DFT results

Sr₂RhGa₆ (space group P3̄m1) by DFT (PBEsol) => unit-cell parameter a 5.996 Å, lattice constant c 5.771 Å, theoretical density 6.436 g/cm^3, average nearest-neighbor distance 2.690 Å, shortest interatomic distance 2.563 Å
NaAlP₂S₆ (space group Fdd2), neutral Li interstitial defect, 40-atom supercell, referenced to the pure elements by DFT (r2SCAN) => E_f -0.27 eV
In₅AlN₅As (space group P3m1), Zn-for-Al substitution, on 1 of 4 sublattice sites by r²SCAN+rVV10 (remark: doubtful) => substitution energy E_sub 1.91 eV
ordered Cd₀.₅Zn₀.₅Si₀.₅Ge₀.₅As₂ (space group I4̄) by LDA+U => direction-averaged hole mass m_h (harmonic mean) 0.096 m₀, ΔH_mix relative to CdZnSi₂As₄ (I4̄) and CdZnGe₂As₄ (I4̄) 1.831 meV/atom
Ca2MgPAs (space group Cmc21) by TASK => direction-averaged hole mass m_h (harmonic mean) 1.120 m₀
SnGe₈Si₃ (space group Pm) by TPSS => calculated gap between the highest occupied and lowest unoccupied levels 0.117 eV
(1 0 0) K₄AgCl₅ surface (space group I4), 19.1-Å-thick slab by N12-SX => EA 1.66 eV
Zr₂O₂TeS (space group Imma) by r²SCAN+D3(BJ) => direction-averaged hole mass m_h (harmonic mean) 0.511 m₀
MgPt3 (space group Pm-3m), (111) surface, 11.3 Å film by hybrid DFT (HSE06) => calculated band gap 0.00 eV
PtZn₇ (space group Fm3̄m), Pd-for-Pt substitution, 25% Pd doping by DFT (r2SCAN) => unit-cell parameter a 7.645 Å, relative change in volume per atom -0.077 %
Fe₃Al₂Ge (space group P6₃/mmc) by SevenNet-0 (machine-learned potential) => formation energy from the elements -0.30 eV atom⁻¹
MgTiNi₂Sb₂ (space group I4̄2d) by DFT (r2SCAN) => unit-cell parameter a 5.952 Å, lattice constant c 11.93 Å
cubic STO (space group Pm3̄m), Ba-for-Sr substitution, on 1 of 8 sublattice sites by evGW0@r²SCAN => calculated largest E_g near the Fermi energy 3.103 eV, calculated gap between the highest occupied and lowest unoccupied levels 3.103 eV; vs lab value: undoped SrTiO3 (cubic perovskite, Pm-3m): band gap 3.2 eV
Ba₅SnS₆ (space group C2/m) by hybrid DFT (HSE06) => unit-cell parameter a 7.738 Å, unit cell dimension b 13.41 Å, lattice constant c 7.733 Å, theoretical density 4.381 g/cm^3, average nearest-neighbor distance 3.104 Å, interaxial angle β in the conventional cell 109.5 °
(101̄0) Sc₃PtZn₃Si₂ surface (space group P6̄2m), 16.9-Å-thick slab by r²SCAN+SOC => workfunction 3.35 eV
(1 0 0) NaLiTe surface (space group P4/nmm), 13.4-Å-thick slab by sX-LDA => calculated band gap 2.30 eV
NbSe₂ (niobium diselenide) (space group P6₃/mmc), Ge-for-Nb substitution (site 1 of 2), on 1 of 12 sublattice sites by rev-vdW-DF2 => near-Fermi-level density of states (DOS, window half-width ≈ 0.4 eV) 0.606 states/eV per atom
K₂NbCl₆ (potassium hexachloroniobate(IV)) (space group P4/mnc), I-for-Cl substitution (1-fold site), on 1 of 24 sublattice sites by DFT (PBEsol) => substitution energy E_sub 0.97 eV
Cu2SnTe3 (space group Imm2) by r²SCAN+SOC => formation energy from the elements -0.17 eV atom⁻¹; vs lab value: Cu2SnTe3 (phase not stated): formation enthalpy -118.7 kJ/mol, or -0.205 eV/atom (298 K, EMF)
Sr₄Mg₂BiP₃ (space group Cm) by GLLB-SC => calculated band gap 1.68 eV
BaOsTeO6 (space group P312) by AM05 => maximum site-projected spin moment 0.980 Bohr magnetons
B2 PdAl (space group Pm-3m), W substituting for Pd, 1 in 16 by DFT (PBEsol) => near-Fermi-level density of states (DOS, window half-width ≈ 0.4 eV) 0.356 states/eV per atom
(1 0 0) ordered CdSe₀.₂Te₀.₈ surface (space group Imm2), 9.1-Å-thick slab by hybrid DFT (HSE06) => EA 3.70 eV
BaSrLaTaO₆ (space group Cm) by DFT-LDA => calculated band gap 3.62 eV